Calculated properties

[r²SCAN] Co substituting for Si at the Σ5 (310)[001] symmetric tilt grain boundary in fluorite CoSi2, 1.12 solutes per nm² of boundary (remark: a lower structure may exist): closest Co-Si approach = 2.26 Å, d_min(Co-Co) = 2.51 Å, QTAIM (Bader) atomic charge of the Co solute = -0.34 e, normal expansion relative to the clean grain boundary = -0.04 Å